NaAlSiSe4 (space group I-4, tetragonal), in the NaAlSiS4 lattice by rSCAN (remark: doubtful) -> conduction-band effective mass 0.45 m₀
SnGeSTe (space group Pm, monoclinic), ε = +3% along [010], all other strain components zero by HSE06 -> conduction-band effective mass 0.25 m₀
CuCd2ScTe4 (space group I-42m, tetragonal) by PBEsol -> harmonic average of the effective mass of holes over crystal directions 1.887 m₀, Voigt–Reuss–Hill shear modulus 11.08 GPa, isotropic Young's modulus in the Voigt–Reuss–Hill (VRH) scheme 30.82 GPa, stiffness matrix element C11 58.23 GPa, stiffness matrix element C12 42.78 GPa
L12-ordered AgCu3 by OFR2 -> formation enthalpy 0.1 eV atom⁻¹
C14H10Br4FeS9 (space group P-1), at 4 GPa by BEEF-vdW (remark: doubtful: the cell isn't fully relaxed) -> magnetization M 0.1 μB per atom
Ba2Sr2Se3Te (space group I4/mmm, tetragonal), under 4 GPa pressure by HSE06 -> calculated minimum direct band gap 2.417 eV, harmonic average of the effective mass of holes over crystal directions 0.393 m₀
Ti4Ir2Si3Ge (space group Amm2, orthorhombic) by PET-OMat-S (machine-learned potential) -> volume 15 Å^3/atom
scandium oxide (space group C2/m, monoclinic) by HSE06 -> calculated Eg 5.5 eV [experiment: Sc2O3 (Ia-3): band gap 6.0 eV (approximate)]
PuIn2 (space group Cmmm) by HISS (remark: not the ground state) -> near-Fermi-level density of states (DOS, window half-width ≈ 0.4 eV) 0.330 states/eV per atom, largest atomic spin magnetic moment 4.997 μB
Cs2CrF5 (space group P4/mmm, tetragonal), in the Cs2MoF5 lattice by PBEsol -> largest atomic spin magnetic moment 2.781 μB
HfFe2O (space group Cmmm, orthorhombic), magnetic ordering: UUD by PBEsol -> average nearest-neighbor distance 2.092 Å
MoPt2 (space group P6/mmm, hexagonal) by HSE06 -> near-Fermi-level density of states (DOS, window half-width ≈ 0.2 eV) 0.501 states/eV per atom, average Fermi velocity 7.041 10⁵ m/s
ZrTi2Pt2NiGe3 (space group P1, triclinic), P1-type order, 56% pairs of dissimilar atoms by PET-OMat-S+D3(BJ) (machine-learned potential) -> transverse elastic wave velocity in the polycrystal 2.721 km/s, Debye temperature from elastic constants 351.6 K
ZrRh6Al (space group P4/mmm, tetragonal), +2% biaxial strain parallel to (001) by r²SCAN (remark: doubtful) -> strain energy per atom 9.591 meV/atom
Sc2Cu6Ge (space group C2/m, monoclinic), under 9 GPa pressure by PBEsol -> near-Fermi-level density of states (DOS, window half-width ≈ 0.2 eV) 0.512 states/eV per atom
KIrTe2 (space group R-3m) by PBEsol (remark: doubtful: two programs disagree under PBEsol) -> harmonic average of the effective mass of holes over crystal directions 0.508 m₀
Sr2RhAl (space group R3m) by r²SCAN -> volume 33 Å^3/atom
ordered Ta0.25Nb0.75N (space group C2/c, monoclinic) by r²SCAN -> calculated Eg 0.0 eV
VAu (space group P2_1/m, monoclinic) by WC (remark: doubtful) -> near-Fermi-level density of states (DOS, window half-width ≈ 0.2 eV) 0.810 states/eV per atom, average Fermi velocity 3.107 10⁵ m/s
gupeiite (triiron silicide), ε = +2.4% along [001], all other strain components zero by PBEsol -> magnetization M 1.2 μB per atom [experiment: unstrained Fe3Si (D0_3 (AlFe3 type), Fm-3m): saturation moment per atom 1.21 μB (6.5 K)]
Ba2TaO4 (space group I4/mmm, tetragonal) by RPA@r²SCAN -> formation enthalpy -3.0 eV atom⁻¹
Y2HfO5 (space group Cmcm, orthorhombic) by PBEsol -> calculated minimum direct band gap 4.371 eV
Ba3Bi2As4 (space group C2/c) by HSE06 -> calculated Eg 1.0 eV
NbVS2Se2 (space group P-3m1), spins ferromagnetic by rVV10+SOC -> near-Fermi-level density of states (DOS, window half-width ≈ 0.4 eV) 0.625 states/eV per atom, largest atomic spin magnetic moment 0.804 μB, max. abs. orbital moment on a single atom 0.010 μB
Mg4Ta2Ni3Pd3 (space group P4/mmm) by HSE06 -> bulk modulus 120 GPa
Pd2GeS6 (space group C2/m, monoclinic) by RPA@r²SCAN -> formation enthalpy -0.3 eV atom⁻¹
SrCo4P3 (space group P4/mmm, tetragonal) by HSE06 -> calculated Eg 0.0 eV
Pt2MoS4Se2 (space group P-6m2, hexagonal) by TASK -> near-Fermi-level density of states (DOS, window half-width ≈ 0.2 eV) 0.404 states/eV per atom
Pb5TaSb3O15 (space group P3m1) by MACE-MPA-0 (machine-learned potential) -> formation enthalpy -1.6 eV atom⁻¹
Y2LuScS6 (space group C2/m) by PBEsol -> formation enthalpy -2.1 eV atom⁻¹
CsCl-type rhodium aluminide, -2% biaxial strain parallel to (110) by PET-MAD-S 1.6 (machine-learned potential) -> strain energy per atom 12.72 meV/atom, ⟨σ∥⟩ (tension positive) -8.095 GPa
Sn3Te4 (space group C2/m, monoclinic), under 4.5 GPa pressure by PBEsol -> near-Fermi-level density of states (DOS, window half-width ≈ 0.2 eV) 0.320 states/eV per atom